Computed values

Q: What does DD-PBE0 on HSE06 geometries give for O on C's site next to Ti on Si's site in 4H-SiC in P63mc (4H polytype, charge -1, spin 1/2, on the hexagonal site of C and the quasi-cubic site of Si, about Cs symmetry, nucleus: C with 3 Si at 1.84 to 1.85 Å and 1 Ti at 2.07 Å, 2.07 Å from the atom with the most spin, mean of 2 alike)?
A: The isotropic ¹³C hyperfine coupling a is -9.38 MHz, the axial ¹³C hyperfine coupling b (A∥ = a + 2b) is -1.15 MHz and the net spin on the atom (in its Voronoi cell) is 0.015 electrons.